NiAl by thermal atomic layer deposition, Ni(CH2CHCH2)Cp, Al(CH<sub>3</sub>)<sub>3</sub>, H<sub>2</sub> (ABC sequence), on Al-terminated NiAl(100), doses: 10 Pa for 2 s then 100 Pa for 10 s then 100 Pa for 10 s, with 5 s purges / a mean-field microkinetic model on optB88-vdW//rev-vdW-DF2 (worse than guessing on published processes) (remark: this model missed its lab check; growth from the precursor alone may be false; the precursor already loosens a ligand as it lands; the model has no sink for the precursor's carbon, so any that stays limits growth; saturation is unsure, as dense layers rebuild the surface; no growth of NiAl, with solid C favoured; that may be false, as this functional puts deposition too far uphill) / net growth per cycle of aluminum at a deposition temperature of 100 °C 0.00 atoms/nm² / net growth per cycle of nickel at a deposition temperature of 100 °C 0.00 atoms/nm² / net growth per cycle of aluminum at a deposition temperature of 200 °C 0.017 atoms/nm² / net growth per cycle of nickel at a deposition temperature of 200 °C 0.017 atoms/nm²
RuAl thermal ALD recipe (dose 1: RuCl₄, dose 2: Al(CH₃CH(CH₂)CH₃)3, starting surface: Al-terminated RuAl(100)), doses: 10 Pa for 2 s then 100 Pa for 10 s, with 5 s purges / a mean-field microkinetic model on r2SCAN+rVV10//rev-vdW-DF2 (worse than guessing on published processes) (remark: this model missed its lab check; growth from the precursor alone may be false; the precursor may be bound too weakly, as this method favours another spin; the cycles deposit an excess of the co-reactant's metal, off the film's composition; the amount may depend on the film's assumed reach; the co-reactant alone keeps depositing its own metal; the outcome rests on a by-product's vapour pressure, which is very unsure) / net growth per cycle of aluminum at a deposition temperature of 400 °C 1.4e+06 atoms/nm² / net growth per cycle of ruthenium at a deposition temperature of 400 °C 10 atoms/nm²